DFT results

According to DFT-PBEsol, RhCuAl2 (C2/m) has a unit-cell edge length a of 8.219 Å, a cell parameter along the b axis of 2.853 Å, a unit cell dimension c of 4.710 Å, a density of 6.785 g/cm3, an average nearest-neighbor distance of 2.558 Å and a lattice parameter β (conventional cell) of 102.3 °.

At the DFT-PBEsol level, the (110) surface of Cu (Fm-3m) (7.6 Å film) shows an average nearest-neighbor distance of 2.467 Å, a z_max − z_min of the slab's atomic positions of 6.160 Å and a shortest interatomic distance of 2.466 Å.

According to MACE-MPA-0 (machine-learned potential), the (100) face of lanthanum orthotantalate (LaTaO4) (I-4m2) (t_film = 8.0 Å) has a specific surface energy of 0.50 J m-2.

At the DFT-PBE level, MgZnCd4O6 (P3m1) shows a formation energy per atom of -1.30 eV/atom.

At the DFT-PBE level, the Pt2Mo-type VNi2 (001) surface (t_film = 15.0 Å) shows a DOS near EF (about ±0.2 eV) of 1.141 states/eV per atom.

At the DFT (r2SCAN) level, the epsilon-diindium trisulfide (10-11) surface (t_film = 8.2 Å) shows a conduction band minimum below the vacuum level of 5.23 eV.

At the r2SCAN+rVV10 level, a 2D slab of SnBiSbTe4 (R3m) (2-layer) (remark: doubtful) shows a conduction band minimum below the vacuum level of 4.41 eV.

According to RPBE, a neutral Sr vacancy in SrTiGeO5 (P21/c) (32-atom cell) has a maximum site-projected spin moment of 0.602 μ_B.

At the MACE-MPA-0 (machine-learned potential) level, MgCdSn2O6 (R3) shows a shear modulus (VRH average) of 56.49 GPa, a VRH Young's modulus of 148.6 GPa, an elastic stiffness constant C11 of 258.4 GPa, an elastic stiffness constant C12 of 120.7 GPa, an elastic stiffness constant C13 of 75.39 GPa and an elastic stiffness constant C33 of 181.8 GPa.

According to DFT-PBEsol, BeZnGe2As2P2 (C2) has a density of 4.533 g/cm3, an average nearest-neighbor distance of 2.265 Å, a unit-cell edge length a of 7.633 Å, a cell parameter along the b axis of 10.82 Å, a unit cell dimension c of 5.390 Å and a lattice parameter β (conventional cell) of 134.8 °.

According to HSEsol, the neutral V_Sb defect in Al3SbP2 (Cc) (36-atom simulation cell) (remark: doubtful) has a total magnetization of the cell of 0.000 μ_B and a maximum site-projected spin moment of 0.000 μ_B.

At the BLYP level, the rutile iridium(IV) oxide (100) surface (t_film = 11.4 Å) shows a specific surface energy of 1.82 J m-2.

At the PBE0+D3(BJ)-ATM level, the neutral V_Ca defect in SrCaTi2O6 (I-42m) (40-atom simulation cell) shows a calculated E_LUMO − E_HOMO of 0.000 eV and a maximum site-projected spin moment of 0.123 μ_B.

At the DFT (r2SCAN) level, the ordered Hf0.5Ti0.5N (010) surface (C2/m) (t_film = 4.6 Å) shows a DOS near EF (about ±0.2 eV) of 0.617 states/eV per atom.

At the DFT (r2SCAN) level, CrAu3 (Pm-3m) shows a total magnetic moment per atom of 1.16 μ_B/atom.

According to DFT-PBEsol, the neutral Pd_Pt defect in PdPtSTe (Pmm2) (pure-element reservoirs, 32-atom supercell) has a formation enthalpy of -0.05 eV.

At the HSE06@PBE level, the ordered In0.5Ga0.5N (11-20) surface (P3m1) (t_film = 10.1 Å) shows a conduction band minimum below the vacuum level of 4.45 eV.

At the PET-OMat-S+D3(BJ) (machine-learned potential) level, a neutral Ga vacancy (site 3 of 3) in Ga3Al3P5As (P3m1) (36-atom cell, from the pure elements) shows a formation enthalpy of 4.18 eV.

At the DFT-PBEsol level, WNbGeSi3 (Pm) shows a mean atomic volume of 14.3 Å^3/atom.

According to DFT-PBEsol, the neutral V_Ca defect in anhydrous calcium sulfate (CaSO4) (Pmn21) (pure-element reservoirs, 24-atom supercell) has a formation enthalpy of 10.88 eV.

According to PBE+D3(BJ), a 2D slab of ordered Sb2S1.5Te1.5 (Cm) (3-layer) (remark: doubtful) has an ionization potential (IP) of 5.63 eV.

Measurements on bulk PbTe (rocksalt, Fm-3m) find a smallest direct gap of 0.32 eV (300 K). According to WC, the rock-salt lead monotelluride (001) surface (t_film = 6.4 Å) (remark: doubtful: the k-points may have missed a band edge, or a crossing of bands) has a calculated minimum direct energy gap of 1.262 eV.

At the DFT-PBEsol level, a neutral Rh-on-Pb antisite (8-fold site) in Rh3Pb2Se2 (R-3m) (28-atom cell, from the pure elements) shows a formation enthalpy of 2.47 eV.

At the HSE06@PBE level, ordered Cd0.5Mg0.5Te (P3m1) shows a calculated electronic band gap of 2.12 eV.